{"formula": "Ca2Pd5As2", "sg": "P4/mmm, No. 123", "xc": "r2SCAN", "unscreened free-electron (Drude) plasma energy [eV]": 3.82, "minimum unscreened plasma energy over polarizations [eV]": 3.76, "lowest bulk plasmon energy [eV]": 11.84, "negative of the ratio of the real to the imaginary part of the permittivity at 633 nm": 0.23, "percentage of solar radiation absorbed by an opaque slab [%]": 40, "daylight transmittance of a 10 nm film [%]": 30}
{"formula": "Ir2Zn3Sn2", "sg": "P63/mmc, No. 194", "xc": "r2SCAN", "unscreened free-electron (Drude) plasma energy [eV]": 5.42, "minimum unscreened plasma energy over polarizations [eV]": 4.15, "lowest bulk plasmon energy [eV]": 16.35, "negative of the ratio of the real to the imaginary part of the permittivity at 633 nm": 0.08, "percentage of solar radiation absorbed by an opaque slab [%]": 38, "daylight transmittance of a 10 nm film [%]": 36}
{"formula": "Hf3Pd2Si4", "sg": "C2/m, No. 12", "xc": "r2SCAN", "unscreened free-electron (Drude) plasma energy [eV]": 3.06, "minimum unscreened plasma energy over polarizations [eV]": 2.80, "lowest bulk plasmon energy [eV]": 18.69, "percentage of solar radiation absorbed by an opaque slab [%]": 45, "daylight transmittance of a 10 nm film [%]": 24, "width of the hyperbolic region [eV]": 0.00}
{"formula": "SrBiSb", "sg": "Cmcm, No. 63", "xc": "r²SCAN+rVV10", "unscreened free-electron (Drude) plasma energy [eV]": 4.62, "minimum unscreened plasma energy over polarizations [eV]": 1.21, "lowest bulk plasmon energy [eV]": 13.28, "negative of the ratio of the real to the imaginary part of the permittivity at 633 nm": 0.26, "percentage of solar radiation absorbed by an opaque slab [%]": 39, "daylight transmittance of a 10 nm film [%]": 36}
{"formula": "Ag6Ga3Al2", "sg": "R-3m", "xc": "r2SCAN", "unscreened free-electron (Drude) plasma energy [eV]": 7.82, "minimum unscreened plasma energy over polarizations [eV]": 6.37, "lowest bulk plasmon energy [eV]": 9.80, "negative of the ratio of the real to the imaginary part of the permittivity at 633 nm": 1.2, "percentage of solar radiation absorbed by an opaque slab [%]": 18, "daylight transmittance of a 10 nm film [%]": 20}
{"formula": "Mg3Ni2PtIn3", "sg": "P-62m, No. 189", "xc": "r2SCAN", "unscreened free-electron (Drude) plasma energy [eV]": 4.73, "minimum unscreened plasma energy over polarizations [eV]": 4.32, "lowest bulk plasmon energy [eV]": 12.58, "negative of the ratio of the real to the imaginary part of the permittivity at 633 nm": 0.11, "percentage of solar radiation absorbed by an opaque slab [%]": 35, "daylight transmittance of a 10 nm film [%]": 23}
{"formula": "Ca2RhIr3Si4", "sg": "P-4m2, No. 115", "xc": "r2SCAN", "unscreened free-electron (Drude) plasma energy [eV]": 4.12, "minimum unscreened plasma energy over polarizations [eV]": 2.20, "lowest bulk plasmon energy [eV]": 19.01, "negative of the ratio of the real to the imaginary part of the permittivity at 633 nm": 0.41, "percentage of solar radiation absorbed by an opaque slab [%]": 39, "daylight transmittance of a 10 nm film [%]": 32}
{"formula": "kravtsovite (PdAg2S)", "xc": "r2SCAN", "unscreened free-electron (Drude) plasma energy [eV]": 2.17, "minimum unscreened plasma energy over polarizations [eV]": 1.15, "percentage of solar radiation absorbed by an opaque slab [%]": 57, "daylight transmittance of a 10 nm film [%]": 36, "width of the hyperbolic region [eV]": 0.01, "mean interband ε″ (800–2500 nm)": 14}
{"formula": "ScMgPd4Ga2", "sg": "P4/mmm, No. 123", "xc": "r2SCAN", "unscreened free-electron (Drude) plasma energy [eV]": 6.22, "minimum unscreened plasma energy over polarizations [eV]": 5.53, "lowest bulk plasmon energy [eV]": 12.89, "negative of the ratio of the real to the imaginary part of the permittivity at 633 nm": 0.11, "percentage of solar radiation absorbed by an opaque slab [%]": 38, "daylight transmittance of a 10 nm film [%]": 40}
{"formula": "Pd3Zn2", "sg": "P4/mmm, No. 123", "xc": "r2SCAN", "unscreened free-electron (Drude) plasma energy [eV]": 6.13, "minimum unscreened plasma energy over polarizations [eV]": 5.89, "negative of the ratio of the real to the imaginary part of the permittivity at 633 nm": 0.58, "percentage of solar radiation absorbed by an opaque slab [%]": 33, "daylight transmittance of a 10 nm film [%]": 33, "width of the hyperbolic region [eV]": 0.00}
{"formula": "Pt2Cu5B", "sg": "Pbam, No. 55", "xc": "r2SCAN", "unscreened free-electron (Drude) plasma energy [eV]": 6.00, "minimum unscreened plasma energy over polarizations [eV]": 5.41, "negative of the ratio of the real to the imaginary part of the permittivity at 633 nm": 0.33, "percentage of solar radiation absorbed by an opaque slab [%]": 32, "daylight transmittance of a 10 nm film [%]": 27, "width of the hyperbolic region [eV]": 0.00}
{"formula": "Pt6BBi2", "sg": "C2/m, No. 12", "xc": "r2SCAN", "unscreened free-electron (Drude) plasma energy [eV]": 3.45, "minimum unscreened plasma energy over polarizations [eV]": 3.33, "lowest bulk plasmon energy [eV]": 13.28, "percentage of solar radiation absorbed by an opaque slab [%]": 39, "daylight transmittance of a 10 nm film [%]": 14, "width of the hyperbolic region [eV]": 0.00}
{"formula": "Sc5MgGa4", "sg": "P4/mmm", "xc": "r2SCAN", "unscreened free-electron (Drude) plasma energy [eV]": 2.98, "minimum unscreened plasma energy over polarizations [eV]": 2.11, "lowest bulk plasmon energy [eV]": 13.97, "negative of the ratio of the real to the imaginary part of the permittivity at 633 nm": 0.12, "percentage of solar radiation absorbed by an opaque slab [%]": 41, "daylight transmittance of a 10 nm film [%]": 19}
{"formula": "Y2Ru5InSi2", "sg": "P4/mbm, No. 127", "xc": "r2SCAN", "unscreened free-electron (Drude) plasma energy [eV]": 3.20, "minimum unscreened plasma energy over polarizations [eV]": 2.20, "lowest bulk plasmon energy [eV]": 18.64, "percentage of solar radiation absorbed by an opaque slab [%]": 51, "daylight transmittance of a 10 nm film [%]": 29, "width of the hyperbolic region [eV]": 0.00}
{"formula": "V2WRu", "sg": "P4/mmm", "xc": "r2SCAN", "unscreened free-electron (Drude) plasma energy [eV]": 4.34, "minimum unscreened plasma energy over polarizations [eV]": 3.99, "lowest bulk plasmon energy [eV]": 11.91, "percentage of solar radiation absorbed by an opaque slab [%]": 35, "daylight transmittance of a 10 nm film [%]": 12, "width of the hyperbolic region [eV]": 0.00}
{"formula": "Zr5Ru6Sn", "sg": "Immm", "xc": "r2SCAN", "unscreened free-electron (Drude) plasma energy [eV]": 2.06, "minimum unscreened plasma energy over polarizations [eV]": 1.94, "lowest bulk plasmon energy [eV]": 14.03, "percentage of solar radiation absorbed by an opaque slab [%]": 47, "daylight transmittance of a 10 nm film [%]": 20, "width of the hyperbolic region [eV]": 0.00}